{"compound": "AlB2-type molybdenum diboride", "method": "vdW-DF-C09", "DOS within ~0.4 eV of E_F [states/eV per atom]": 0.491}
{"compound": "ZrNb5N6", "space_group": "R32", "system": "neutral O interstitial, 48-atom cell", "method": "PBEsol", "DOS within ~0.4 eV of E_F [states/eV per atom]": 0.288}
{"compound": "Ca4MgIn3", "space_group": "R-3m", "system": "Si substituting for In (14-fold site), 1 in 12", "method": "PBEsol", "DOS within ~0.4 eV of E_F [states/eV per atom]": 0.478}
{"compound": "Th₅Pb₄", "space_group": "P6₃/mcm", "system": "Bi_Pb (8-fold site), 1 out of 16", "method": "SCAN+rVV10", "DOS within ~0.4 eV of E_F [states/eV per atom]": 0.766}
{"compound": "AgSn2", "space_group": "I4/mmm", "system": "neutral Sn-on-Ag antisite, 27-atom cell", "method": "LDA", "DOS within ~0.4 eV of E_F [states/eV per atom]": 0.396}
{"compound": "La₄InGe", "space_group": "P2₁/m", "system": "Va_La⁰ (next to 2 Ge and 1 In), calculated in a cell of 24 atoms", "method": "HISS", "DOS within ~0.4 eV of E_F [states/eV per atom]": 0.776}
{"compound": "rock-salt TiC", "space_group": "Fm-3m", "method": "HSEsol", "DOS within ~0.4 eV of E_F [states/eV per atom]": 0.088}
{"compound": "Cr₂Ni₉Sn", "space_group": "P4/mmm", "system": "Sn_Ni⁰ (site 1 of 4), calculated in a cell of 48 atoms", "method": "r²SCAN", "DOS within ~0.4 eV of E_F [states/eV per atom]": 1.004, "spin polarisation near the Fermi level [%]": 45.80, "net spin magnetisation per cell [μB]": 20.31, "maximum site-projected spin moment [μB]": 2.662}
{"compound": "Sr₂CaPt₆PdB₂", "space_group": "C2/m", "system": "Ag_Pt, 1 out of 18", "method": "PBEsol", "DOS within ~0.4 eV of E_F [states/eV per atom]": 0.253}
{"compound": "La₄Te₂SeS", "space_group": "P2/m", "system": "Cl_Se, 1 out of 4", "method": "PBEsol", "remark": "doubtful: the average over energy may be far from the value at the Fermi level itself, and can even change the other way", "DOS within ~0.4 eV of E_F [states/eV per atom]": 0.567}
{"compound": "NiAgCu₆", "space_group": "Pm", "system": "Bᵢ⁰, calculated in a cell of 32 atoms", "method": "MS0", "DOS within ~0.4 eV of E_F [states/eV per atom]": 0.375}
{"compound": "Sr₂ZnGa₂", "space_group": "C2/m", "system": "Va_Ga⁰ (9-fold site), calculated in a cell of 30 atoms", "method": "HISS", "DOS within ~0.4 eV of E_F [states/eV per atom]": 0.481}
{"compound": "Mg₃Pt₁₂Ag", "space_group": "P4/mmm", "method": "HSE06", "DOS within ~0.4 eV of E_F [states/eV per atom]": 0.619}
{"compound": "BaMgAg", "space_group": "Pnma", "system": "In_Mg, 1 out of 8", "method": "WC", "DOS within ~0.4 eV of E_F [states/eV per atom]": 0.655}
{"compound": "LaCoC₂", "space_group": "Amm2", "system": "Ru_Co, 1 out of 8", "method": "HISS", "DOS within ~0.4 eV of E_F [states/eV per atom]": 0.138}
{"compound": "Au₃Ag₇In₂", "space_group": "P2/m", "system": "Sn_In, 1 out of 4", "method": "LDA", "DOS within ~0.4 eV of E_F [states/eV per atom]": 0.323}
{"compound": "Ge₂Si₅C₅", "space_group": "P3m1", "system": "Va_Ge⁰ (3-fold site), calculated in a cell of 48 atoms", "method": "r2SCAN+SOC", "DOS within ~0.4 eV of E_F [states/eV per atom]": 0.181}
{"compound": "Ca₃YAu₄", "space_group": "Im3̄m", "system": "Au_Ca⁰, calculated in a cell of 32 atoms", "method": "r²SCAN", "DOS within ~0.4 eV of E_F [states/eV per atom]": 0.595}
{"compound": "Ti₂IrRhNi₂Al₂", "space_group": "P4̄m2", "method": "HSE06", "DOS within ~0.4 eV of E_F [states/eV per atom]": 0.559}
{"compound": "Sc₅Si₃", "space_group": "P6₃/mcm", "system": "In_Sc (8-fold site), 1 out of 30", "method": "r²SCAN", "DOS within ~0.4 eV of E_F [states/eV per atom]": 0.603}
{"compound": "YRh4Ga2Al", "space_group": "R-3m", "system": "neutral Rh-on-Ga antisite, 32-atom cell", "method": "r²SCAN", "DOS within ~0.4 eV of E_F [states/eV per atom]": 0.353}
{"compound": "TiRu3Al2", "space_group": "P4/mmm", "system": "neutral Ru vacancy (next to 8 Al), 24-atom cell", "method": "HSE06", "remark": "doubtful", "DOS within ~0.4 eV of E_F [states/eV per atom]": 0.361}
{"compound": "Pd₃TlH", "space_group": "Pm3̄m", "system": "Va_Pd⁰, calculated in a cell of 40 atoms", "method": "WC", "DOS within ~0.4 eV of E_F [states/eV per atom]": 0.158}
{"compound": "Zr₆NbMoC₈", "space_group": "C2/m", "system": "Va_C⁰ (site 2 of 4), calculated in a cell of 48 atoms", "method": "r²SCAN", "DOS within ~0.4 eV of E_F [states/eV per atom]": 0.229}
{"compound": "TiO", "space_group": "P-62m", "system": "Sr substituting for Ti (6-fold site), 1 in 18", "method": "PBEsol", "DOS within ~0.4 eV of E_F [states/eV per atom]": 0.197}
{"compound": "IrCoGa₂", "space_group": "Fm3̄m", "system": "Pd_Ir, 1 out of 8", "method": "PBEsol", "remark": "doubtful: the cells may be in different spin or electronic states, so their differences needn't come from the stated change", "DOS within ~0.4 eV of E_F [states/eV per atom]": 0.469, "spin polarisation near the Fermi level [%]": 5.61, "net spin magnetisation per cell [μB]": 1.955, "maximum site-projected spin moment [μB]": 0.622}
{"compound": "Ag₂Cu₂Al₃", "space_group": "R3m", "system": "Va_Cu⁰ (next to 6 Al and 6 Cu), calculated in a cell of 28 atoms", "method": "r2SCAN+SOC", "DOS within ~0.4 eV of E_F [states/eV per atom]": 0.273}
{"compound": "Cu₅AgAl₉", "space_group": "C2", "method": "PBEsol", "DOS within ~0.4 eV of E_F [states/eV per atom]": 0.310, "energy relative to the composition-weighted average of Ag₂Al₃ and Cu₂Al₃ in their Immm forms [meV/atom]": 10.08}
{"compound": "MgPtPdAg", "space_group": "Pmmm", "system": "Va_Mg⁰, calculated in a cell of 32 atoms", "method": "r2SCAN-L", "DOS within ~0.4 eV of E_F [states/eV per atom]": 0.456}
{"compound": "Nb₂MoSiGe", "space_group": "Pmc2₁", "method": "PBEsol", "DOS within ~0.4 eV of E_F [states/eV per atom]": 0.640, "Hill-averaged shear modulus G_H [GPa]": 115.7, "modulus of elasticity (Hill average) [GPa]": 293.0, "highest zone-center phonon frequency of the computed cell [cm-1]": 417.4, "energy relative to the composition-weighted average of Nb₂MoSi₂ and Nb₂MoGe₂ in their P4/mbm forms [meV/atom]": 1.057, "Voigt-Reuss-Hill Poisson ratio ν_VRH": 0.266}
{"compound": "Hf₄Rh₃Zn", "space_group": "I4/mmm", "system": "Ni_Rh (14-fold site), 1 out of 12", "method": "r²SCAN", "DOS within ~0.4 eV of E_F [states/eV per atom]": 0.648}
{"compound": "Pd3Hg4", "space_group": "Immm", "method": "r²SCAN", "DOS within ~0.4 eV of E_F [states/eV per atom]": 0.323}